DFT results

Measurements on CsBr (Pm-3m) find a static permittivity of 6.66 (CsCl type). When CsCl-type cesium bromide (space group Pm-3m) is calculated with r2SCAN+rVV10, the low-frequency dielectric constant is 6.4.